First-principles data

Compound; Symmetry; Method; Elastic stiffness c12 [GPa]; Elastic stiffness c44 [GPa]; Maximum local spin moment [Bohr magnetons]; VRH Poisson's ratio; vL (polycrystal) [km s⁻¹]; Polycrystalline transverse sound velocity [km s⁻¹]
Co2AlSi; Fm-3m; DFT-PBEsol; 164.7; 136.6; 0.595; 0.282; 7.453; 4.105